Calculated properties

compound & method & remark & energy of dissociation at 0 K [eV] \\
\hline
the gas-phase dissociation Si(O)H2⁻ → SiH2⁻ + O & ωB97M-V//ωB97X-D3(BJ) & not checked against measurements & 5.95 \\
gas-phase dissociation InH(NMe3)⁺ → In(NMe3) + H⁺ & ωB97M-V//ωB97X-D3(BJ) & not checked against measurements & 9.42 \\